G0W0@r2SCAN gives Sc5Ga2Bi2 in Cmce a G0W0 electron lifetime at 2 eV of 4.4 fs, a λ_IMFP of electrons at an energy of 2 eV (G0W0) of 0.69 nm, a λ_IMFP of electrons at an energy of 5 eV (G0W0) of 0.3 nm, a G0W0 hole lifetime at 2 eV of 5.1 fs and a hole IMFP at 2 eV (G0W0) of 1.1 nm.

PBEsol gives Hf2NiGa3 in R-3m an electrical resistivity of a square nanowire 8 nm wide at 300 K of 41.3 μΩ·cm.

r2SCAN gives NbWB3(131) surface in Cmcm a surface formation energy of 2.1 J m⁻².

r2SCAN+U gives Ca5MnO6 in C2/m a site magnetic moment (max.) of 4.35 μB, a net magnetization of 0.00 T and a magnetic energy difference ΔE = E_other − EFM (lowest-energy other order) of -2 meV per magnetic atom.

HSE06 gives La2InTe in Cmcm a magnetic moment of 0.0 Bohr magnetons per atom.

GW (G0W0@r2SCAN) gives ZnSiAsP in I2_12_12_1 (start: r²SCAN) a calculated energy band gap of 2.0 eV.

r2SCAN gives Pr4GaSe3 in Pm-3m a compression modulus of 70 GPa.

r2SCAN predicts that Zn3BeSe4(211) surface in P-43m has a surface formation energy of 0.7 J m⁻².

r2SCAN predicts that the (01-13) surface of Zr2O in P-3m1 has a vacuum work function of 3.1 eV.

r2SCAN, with independent particles gives YInO3 in P63cm (gap: own, wavelength: 2000, height: 400) a maximum principal index of refraction at λ = 2000 nm of 2.04.

r2SCAN gives CaNi5Si2 in I4/mmm a cell volume per atom of 12 A^3/atom.

r2SCAN gives Mg2InAsN4 in Pmn2_1 an a-axis lattice thermal conductivity at 300 K (r2SCAN, phonon BTE) of 39.12 W/(m K), a κL along b at 300 K (r2SCAN, phonon BTE) of 30.02 W/(m K), a c-axis phonon thermal conductivity κph at T = 300 K (Boltzmann transport equation, r²SCAN meta-GGA) of 39.44 W/(m K), a phonon mean-free-path at a normalised accumulated thermal conductivity of 0.5 at 300 K (Peierls–Boltzmann equation, r²SCAN) of 435.2 nm, an average lattice thermal conductivity κL at 300 K without isotope scattering (Boltzmann transport equation, r2SCAN) of 36.74 W/(m K) and a four-phonon contribution to the total scattering rate of heat-carrying phonons at 300 K (BTE, r2SCAN) of 2.4 %.